{"compound": "Ta10CoIr", "space_group": "C2/m", "method": "DFT-LDA", "calculated band gap [eV]": 0.00}
{"compound": "KAgAsCl6", "space_group": "C2", "method": "HSE", "formation enthalpy [eV/atom]": -0.85}
{"compound": "Rh2PtIn", "space_group": "P4/mmm", "method": "HSE", "DOS within ~0.2 eV of EF [states/eV per atom]": 0.524, "average vF [10⁵ m/s]": 5.706}
{"compound": "CsRbBr2", "space_group": "R-3m", "system": "at 3 GPa", "method": "r²SCAN", "volume per atom [Å³/atom]": 38.6}
{"compound": "PdPt3Ag2Ga2", "space_group": "I4mm", "method": "SevenNet-l3i5 (machine-learned potential)", "volume per atom [Å³/atom]": 15.8}
{"compound": "Cs2RbInF4", "space_group": "P2/m", "method": "SCAN", "calculated minimum vertical band gap [eV]": 3.836}
{"compound": "Na2Ag3F4Br", "space_group": "Cm", "method": "PET-MAD-S 1.6 (machine-learned potential)", "formation enthalpy [eV/atom]": -1.67}
{"compound": "Ca2C3", "space_group": "C2/m", "method": "GGA-PBEsol", "formation enthalpy [eV/atom]": -0.17}
{"compound": "w-aluminum nitride", "system": "-1.6% (11-20) biaxial strain", "method": "DD-r2SCANH", "calculated band gap [eV]": 6.70, "expt.": "unstrained AlN (wurtzite, P63mc): band gap = 6.2 eV (298 K)"}
{"compound": "Mg2Hf2AsP3", "space_group": "Pm", "system": "at 6 GPa", "method": "r²SCAN", "length of lattice vector a [angstrom]": 6.403, "unit cell dimension b [angstrom]": 3.691, "unit cell dimension c [angstrom]": 6.484, "D_calc [g cm⁻³]": 6.578, "mean nearest-neighbour distance [angstrom]": 2.600, "shortest Mg–neighbor distance in the first coordination shell [angstrom]": 2.599}
{"compound": "RhCu", "space_group": "P4mm", "system": "lattice fixed to that of PtCu", "method": "GGA-PBEsol", "electron-phonon resistivity at 300 K [μΩ·cm]": 20.4}
{"compound": "CaH2CdO2Cl2", "space_group": "P3m1", "method": "r²SCAN", "remark": "doubtful", "hole eff. mass (directional harmonic avg.) [m0]": 1.869}
{"compound": "MoPt2", "space_group": "Immm", "system": "-0.8% (100) biaxial strain", "method": "GGA-PBEsol", "DOS within ~0.2 eV of EF [states/eV per atom]": 0.606, "average vF [10⁵ m/s]": 5.352, "E_strain [meV atom⁻¹]": 3.494, "mean in-plane stress σ∥ (positive = tensile) [GPa]": -4.806}
{"compound": "TiGeO4", "space_group": "I-4m2", "system": "under biaxial strain of +2.4% in the (001) plane, other dimensions fixed", "method": "r²SCAN", "hole eff. mass (directional harmonic avg.) [m0]": 1.940}
{"compound": "TiGe3C4", "space_group": "P3m1", "method": "GGA-PBEsol", "C13 [GPa]": 75.92, "C33 [GPa]": 382.7, "C44 [GPa]": 60.85, "Poisson's ratio (Voigt–Reuss–Hill average)": 0.267, "longitudinal sound velocity vl (polycrystalline) [km s⁻¹]": 7.604, "transverse elastic wave velocity in the polycrystal [km s⁻¹]": 4.289}
{"compound": "Zr3S2Se4", "space_group": "R3", "system": "[0001] axis strained by +2%, remaining dimensions unchanged", "method": "r2SCAN+D3(BJ)", "wavenumber of the lowest-lying optical phonon at the Brillouin zone centre (negative if imaginary) [cm^-1]": 64.39}
{"compound": "CsRbCd2P2", "space_group": "P4mm", "system": "+0.8% (001) biaxial strain", "method": "HSE", "lattice strain perpendicular to the (001) planes [%]": -0.794}
{"compound": "strontium gallium tantalate", "space_group": "C2/m", "system": "lattice fixed to that of Sr2InTaO6", "method": "GGA-PBEsol", "calculated band gap [eV]": 3.73}
{"compound": "SrTiPt2Ga", "space_group": "I-4m2", "system": "-1% (001) biaxial strain", "method": "HSE", "calculated band gap [eV]": 0.00}
{"compound": "Mg6CuZn", "space_group": "I4/mmm", "method": "GGA-PBEsol", "remark": "without LO-TO splitting", "highest phonon wavenumber at q = 0 (without LO–TO splitting) [cm^-1]": 258}
{"compound": "Co3Ag2Ni", "space_group": "C2/m", "method": "BEEF-vdW", "magnetic moment per atom [Bohr magnetons per atom]": 0.93}
{"compound": "TlIn4IBr4", "space_group": "Imm2", "method": "r²SCAN", "volume per atom [Å³/atom]": 37.8}
{"compound": "MgAl2Se4", "space_group": "I-4", "method": "HSE", "wavenumber of the lowest-lying optical phonon at the Brillouin zone centre (negative if imaginary) [cm^-1]": 83.27}
{"compound": "PtAg", "space_group": "P-6m2", "method": "EAM (force field)", "volume per atom [Å³/atom]": 15.5}
{"compound": "Ti2Nb3CN4", "space_group": "P-6m2", "method": "PET-OMat-S (machine-learned potential)", "G_VRH [GPa]": 139.6, "E_Hill [GPa]": 357.8, "C11 [GPa]": 496.4, "C12 [GPa]": 153.1, "C13 [GPa]": 120.1, "C33 [GPa]": 689.2}
{"compound": "LiRbTe", "space_group": "F-43m", "method": "GGA-PBEsol", "wavenumber of the lowest-lying optical phonon at the Brillouin zone centre (negative if imaginary) [cm^-1]": 106.0, "ε∞ (isotropic average)": 4.193, "long-wavelength refractive index n∞ averaged over polarisation directions": 2.048, "birefringence Δn (ne − no)": 0.000}
{"compound": "AlGeTe2", "space_group": "R-3m", "method": "HSE", "DOS within ~0.2 eV of EF [states/eV per atom]": 0.290, "average vF [10⁵ m/s]": 9.002, "G_VRH [GPa]": 33.66, "E_Hill [GPa]": 84.58, "C11 [GPa]": 97.68, "C12 [GPa]": 36.25}
{"compound": "SrCr2Sb2", "space_group": "P-3m1", "method": "PET-OMat-S (machine-learned potential)", "remark": "without LO-TO splitting", "highest phonon wavenumber at q = 0 (without LO–TO splitting) [cm^-1]": 182}
{"compound": "MgThBr6", "space_group": "P-31m", "method": "r2SCAN+rVV10", "hole eff. mass (directional harmonic avg.) [m0]": 1.744}
{"compound": "Ca3NF3", "space_group": "Pm-3m", "method": "GGA-PBEsol", "volume per atom [Å³/atom]": 15.4}
{"compound": "CuNbF6", "space_group": "Fm-3m", "method": "PBE0", "calculated minimum vertical band gap [eV]": 3.082}
{"compound": "KAgZrF6", "space_group": "P312", "method": "GGA-PBEsol", "remark": "without LO-TO splitting", "highest phonon wavenumber at q = 0 (without LO–TO splitting) [cm^-1]": 556}